Simulation summary

monoclinic Hf1 S1 Se1 [C2/m], 2D sheet, 3 layers; r2SCAN+D3(BJ); nearest-neighbor distance averaged over all atoms: 2.577 Å; thickness excluding van der Waals radii: 15.44 Å; mean interlayer d-spacing: 6.119 Å
Mg3ZnO4 [C2/m], (010) surface, 7.5 Å film; DFT (PBEsol); nearest-neighbor distance averaged over all atoms: 2.029 Å; film thickness (nucleus to nucleus): 5.947 Å; shortest interatomic distance: 1.978 Å
TaWN2 [Cm], (010) surface, 7.6 Å film; DFT (PBEsol); nearest-neighbor distance averaged over all atoms: 1.978 Å; film thickness (nucleus to nucleus): 6.891 Å; shortest interatomic distance: 1.897 Å
(110) indium antimonide surface, 7.0 Å film; r2SCAN meta-GGA; nearest-neighbor distance averaged over all atoms: 2.836 Å; film thickness (nucleus to nucleus): 5.179 Å; shortest interatomic distance: 2.823 Å
AlZr [P-6m2], (11-20) surface, 7.7 Å film; DFT (PBE); nearest-neighbor distance averaged over all atoms: 2.856 Å; film thickness (nucleus to nucleus): 6.016 Å; shortest interatomic distance: 2.715 Å
Cr1 Ge1 Te2, slab model of the (10-10) surface, about 11 Å thick (on the ordered crystal's own axes), with Se for the outermost Te; DFT (PBE) (remark: doubtful: the cell may not be fully relaxed); nearest-neighbor distance averaged over all atoms: 2.768 Å; thickness excluding van der Waals radii: 9.220 Å; d_NN between a substituted site and the rest of the film: 2.691 Å
(110) zinc blende ZnO surface, 9.8 Å film; DFT (PBE); nearest-neighbor distance averaged over all atoms: 1.949 Å; film thickness (nucleus to nucleus): 8.203 Å; shortest interatomic distance: 1.876 Å
trigonal As1 I1 Rh1 [P3m1], 2D sheet, 2 layers; PBE+D3(BJ); nearest-neighbor distance averaged over all atoms: 2.559 Å; mean interlayer d-spacing: 5.426 Å